Computed values

r2SCAN+rVV10 gives SH-for-Te substitution in a suspended 2H-MoTe<sub>2</sub> monolayer (remark: a lower bound, as the guest's own compounds aren't counted; not checked against measurements) a formation energy when neutral (Mo-rich, with S from α-S and H from H2 gas) of -0.52 eV and a formation energy when neutral (Te-rich, with S from α-S and H from H2 gas) of -0.19 eV.
r2SCAN+rVV10 predicts that Sn-for-Se substitution in a freestanding 2H-phase WSe<sub>2</sub> monolayer (remark: not checked against measurements) has a formation energy when neutral (from α-Sn and solid Se) of 3.15 eV.
rev-vdW-DF2 gives Ga on W's site in free-standing monolayer 2H-WS2 (remark: not checked against measurements) a formation energy when neutral (from solid Ga and bcc W) of 4.75 eV.
rev-vdW-DF2 gives Se-for-S substitution in a freestanding 2H-phase MoS<sub>2</sub> monolayer (remark: a lower bound, as the guest's own compounds aren't counted; not checked against measurements) a formation energy of the neutral defect (Mo-rich, Se from solid Se) of -0.93 eV and a formation energy of the neutral defect (S-rich, Se from solid Se) of 0.41 eV.
r2SCAN+rVV10 gives an adatom of N on free-standing monolayer 2H-MoSe2 (remark: the same atoms are lower as another defect; not checked against measurements) a ΔH<sub>f</sub>(q = 0) vs N<sub>2</sub> gas of 4.34 eV.
rev-vdW-DF2 gives a complex of substitutional In_B and a neighboring H adatom in an isolated h-BN monolayer (remark: depends on the cell's size; not checked against measurements) a formation energy when neutral (from solid In, H2 gas and α-B) of 5.39 eV.
r2SCAN+rVV10 gives Ge substituting for Se in free-standing monolayer InSe (remark: a lower bound, as the guest's own compounds aren't counted; not checked against measurements) a formation energy of the neutral defect under In-rich conditions, with μ_Ge referenced to diamond-structure Ge of 1.79 eV and a formation energy of the neutral defect under Se-rich conditions, with μ_Ge referenced to diamond-structure Ge of 2.98 eV.